Computed values

clean GaAs(111)A-2×2, reaction Al(CH3)3(g) → Al(CH3)2* + CH3* (dissociative adsorption; Al(CH3)2 goes to the As atom and CH3 to the Ga atom) at two bonded surface atoms (bare Ga and bare As), 1.66 nm² cell by r2SCAN+rVV10 => d(Al–As) at the TS (bond formed) 2.44 angstrom, d(C–Ga) at the TS (bond formed) 2.04 angstrom, TS bond length of the Al–C bond that is cleaved 2.67 angstrom, lower bound on the TS imaginary frequency 86 cm^-1